First-principles data

compound	space group	case	method	remark	result
surface reaction EtCpH(ads) → EtCp(ads) + H(ads) on Ni(111)	-	EtCpH: 1-ethylcyclopentadiene	harmonic transition-state theory on r2SCAN+rVV10//rev-vdW-DF2	the same calculation in rev-vdW-DF2 missed its lab check on barriers	log10 of the forward rate constant in s⁻¹ (200 °C) 11.4; log10 of the forward rate constant in s⁻¹ (300 °C) 11.8; log10 of the forward rate constant in s⁻¹ (400 °C) 12.0; log10 of the backward rate constant in s⁻¹ (300 °C, per site at unit coverages) 5.2; log10 of the reaction probability per collision from the gas (300 °C) 0.0
monoclinic ZrO2	P21/c	vacancy of O, on the O site with 3 Zr neighbours at a mean 2.09 Å, net spin 1 μB at charge +1 and 0 μB at charge 0, in a metastable form at charge 0	HSE06	the host also self-traps holes; such values missed their lab check	emission width at 0 K (hole capture at charge 0) 0.50 eV
Mo((CH₃)₃CN) fragment adsorbed on the (110) surface of molybdenum	-	-	rev-vdW-DF2	a bond is so stretched that an adsorbate may be little more than its pieces; a ligand is bound by another atom than usual	shortest bond from adsorbate Mo to surface Mo 2.38 Å; shortest bond from adsorbate N to surface Mo 2.09 Å; longest C-C bond length within the adsorbate 1.54 Å; C-N bond length within the adsorbate 1.49 Å
bare Pt(111)	-	trichloro(cyclopentadienyl)hafnium adsorbed, 1.07 nm² cell, gas at 10 Pa	transition-state theory on rev-vdW-DF2//r2SCAN+rVV10	this method missed its lab check on desorption; its electronic state is in doubt	log10 of the equilibrium fractional coverage by the intact molecule, ignoring reactions (250 °C) -1.3